Computed values

## K3Na3Bi2 in P-4m2
r2SCAN+rVV10, Reuss's bound at 300 K results
Reuss bulk modulus at 300 K by r2SCAN with dispersion forces: 15.6 GPa

## AgSc2AsTe2 in R-3m
r2SCAN+rVV10, Reuss's bound at 300 K results
Reuss bulk modulus at 300 K by r2SCAN with dispersion forces: 65.4 GPa

## InAl4N5 in I-4
r2SCAN+rVV10, Reuss's bound at 300 K results
Reuss bulk modulus at 300 K by r2SCAN with dispersion forces: 191.4 GPa

## InAlO3 in P63/mmc
r2SCAN+rVV10, Reuss's bound at 300 K results
Reuss bulk modulus at 300 K by r2SCAN with dispersion forces: 204.4 GPa